Simulation summary

polar orthorhombic HfO$_{2}$ [Pca2$_{1}$, #29], complex of zirconium incorporated on the hafnium sublattice and tantalum incorporated on the hafnium sublattice (ZrHf–TaHf), charge 0, spin 1/2, about C1 symmetry, nucleus: Hf with 7 O at 2.04 to 2.24 Å, 3.5 Å from the atom with the most spin
functional: HSE06
remark: hardly checked against measurements for such a metal; the electron may be partly the host's own; the isotropic part lacks core polarization
isotropic ¹⁷⁷Hf hyperfine coupling a: 7.86 MHz
axial ¹⁷⁷Hf hyperfine coupling b (A∥ = a + 2b): 0.26 MHz